First-principles data

## hexagonal BaZn3Al2 (10-10) (P6/mmm, no. 191)
r2SCAN+rVV10 results
vacuum work function: 2.35 eV

## rhombohedral SrGa2As2O7 (R32, no. 155)
DFT-r2SCAN results
volume per atom: 16.2 Å^3/atom

## hexagonal HfTiNi6 (P63/mmc, no. 194)
DFT-r2SCAN results
density: 10.01 g/cm³
E_hull (compound itself excluded from the hull): 21 meV per atom
cohesive energy (E_coh): 5.33 eV atom⁻¹
density of states at the Fermi energy: 0.18 per eV per atom

## rhombohedral Ni3TeSe (R3, no. 146)
r2SCAN+rVV10 results
shear modulus μ: 50 GPa
Young's modulus: 130 GPa

## FeOF (P42/m)
r2SCAN+U results
site magnetic moment (max.): 3.88 μB
J_s: 0.00 T
energy gain of the FM state over the most stable alternative spin configuration: -213 meV per magnetic atom
measured: FeOF (tetragonal, P42/mnm): ordered moment = 4.8 μB (for Fe, neutron diffraction)

## tetragonal Li2CdGeTe4 (I-42m, no. 121), temperature: 300, mass of: Li, mass: 20.0
Boltzmann equation in the hybrid HSE06, with Li's mass set to 20 results
orientationally averaged κ_ph at room temperature from the BTE with HSE06 force constants and an artificial mass for one element: 3.64 W m⁻¹ K⁻¹
lattice thermal conductivity along the most conductive direction at room temperature from the Boltzmann transport equation (HSE06, atomic mass of one element changed): 4.23 W m⁻¹ K⁻¹
phonon thermal conductivity κ_ph in the lowest-κ direction at room temperature, from the Boltzmann equation with the HSE06 hybrid functional and a modified mass for one element: 2.44 W m⁻¹ K⁻¹
κ_L,max/κ_L,min at room temperature (HSE06 phonon BTE, mass of one element altered): 1.74
HSE06-BTE mean phonon thermal conductivity κ_ph at room temperature with no isotope disorder and the mass of one element substituted: 3.72 W m⁻¹ K⁻¹
phonon ⟨Γ/ω⟩ at room temperature (HSE06, BTE, modified mass for one element): 1.43 %

## monoclinic Th2Cu7Ga3 (P2/m, no. 10)
DFT-r2SCAN results
Drude plasma frequency calculated with r2SCAN: 4.22 eV
300 K resistivity of 8-nm-wide square nanowires calculated with the r²SCAN functional: 37.8 μΩ cm
r2SCAN electron-phonon resistivity at 77 K in the Ziman approximation: 4.72 μΩ cm
electron mean free time in the Drude model at room temperature: 10.7 fs
phonon-limited (1/ρ)(dρ/dT) at room temperature from r2SCAN: 0.352 % per K
resistivity ratio of the least conductive to the most conductive direction at the r2SCAN level: 1.25

## DyOF (R-3m)
DFT-r2SCAN results
volume per atom: 13.0 Å^3/atom

## tetragonal LiMg2InTe4 (I-42m, no. 121), temperature: 300, mass of: Mg, mass: 112.4
Boltzmann equation in r2SCAN+rVV10, with Mg's mass set to 112.4 results
r2SCAN Boltzmann-transport lattice thermal conductivity κ_lat at room temperature, averaged over x, y and z, with the mass of one element artificially changed: 4.69 W m⁻¹ K⁻¹
largest principal value of the r2SCAN BTE lattice thermal conductivity tensor at room temperature with the mass of one element artificially altered: 5.10 W m⁻¹ K⁻¹
lattice thermal conductivity along the least conductive direction at room temperature (BTE, r2SCAN, one element's atomic mass modified): 4.48 W m⁻¹ K⁻¹
r2SCAN-BTE phonon thermal conductivity anisotropy factor (highest/lowest direction) at room temperature after changing the atomic mass of one element: 1.14
mean phonon thermal conductivity of the isotopically pure crystal at room temperature from the Boltzmann transport equation in r2SCAN, with the mass of one element altered: 4.79 W m⁻¹ K⁻¹
average phonon linewidth-to-frequency ratio at room temperature from the r2SCAN Boltzmann transport equation with the mass of one element modified: 1.58 %

## Al2Te2Se (Imm2)
r2SCAN+rVV10 results
volume per atom: 29.8 Å^3/atom

## CaMo5O8 (P21/c), (011) surface
DFT-r2SCAN results
surface energy γ: 1.08 J/m2

## hexagonal Ba2Zn2Sb2O (P63/mmc, no. 194), temperature: 600, bands: hse06, carriers: holes, doping: 19
AMSET without the carriers' screening of phonons (r2SCAN's bands fitted to HSE06's, without spin-orbit coupling) results
AMSET-calculated hole mobility μ_h at 600 K: 41 cm2/V·s
second-best-axis μ_p at 600 K computed with AMSET: 55 cm2/V·s
fraction of hole scattering due to polar phonons in the pure crystal at 600 K: 98 %
hole POP scattering rate at 600 K (undoped crystal): 110.9 per ps
AMSET-calculated mobility at 600 K for a hole concentration of 10¹⁹ cm⁻³: 37 cm2/V·s
AMSET-predicted p-type electrical conductivity at a carrier density of 10¹⁹ cm⁻³ and T = 600 K: 59 S/cm